InGa2AlSb4 in Amm2 / DFT-PBEsol / bulk modulus B0: 49 GPa
rhombohedral Cu₄KP₃ in No. 166 / PET-OMat-S (machine-learned potential) / bulk modulus B0: 63 GPa
orthorhombic Hg₄MgSeTe₄ in No. 44 / DFT-PBEsol / bulk modulus B0: 42 GPa
tetragonal Ag₃Ba₂Ca₆Zn in No. 107 / PET-OMAD-S (machine-learned potential) / bulk modulus B0: 23 GPa